DFT results

crystal; symmetry; case; expt.; theory; remark; result
cobalt metastannate (CoSnO3); R3c; (11-20) facet, outermost layer O, subsurface O and O; -; r²SCAN+U; -; calculated gap at face 0.91 eV
silicon diselenide (SiSe2); I-42d; nickel replacing silicon (Ni(Si)); -; r²SCAN+rVV10 with HSE06 band edges; -; "unpaired electrons (charge 0) 2; unpaired electrons (charge -2) 2"
cadmium telluride (CdTe); -; O(i) migration, q = 0; -; HSE06; this method missed its lab check; migration barrier (in all three dimensions) 1.06 eV
monoclinic zirconia; P21/c; tantalum–hafnium complex (Ta(Zr)–Hf(Zr)); -; HSE06; shallow levels aren't counted; "highest stable charge 1 e; lowest stable charge 0 e"
AlAuMg2(10-10) surface; P63/mmc; outermost layer 2 Al, subsurface Mg2Au; -; r2SCAN; -; work function 4.2 eV
vacancy-ordered double perovskite rubidium hexaiodotellurate(100) surface; P4/mnc; outermost layer I, subsurface I and Rb2TeI2, from the bulk band edges; -; HSE06; -; ionization potential 6.4 eV
ordered ZnSe0.75S0.25(100) surface; P-43m; outermost layer a half layer of Zn, subsurface SeS, from the bulk band edges; -; HSE06; -; ionization potential 6.0 eV
PtSi; P4/nmm; (100) surface, ending in half a plane of PtSi over PtSi; PtSi (Pnma): work function = 4.97 eV; r2SCAN; -; work function 5.0 eV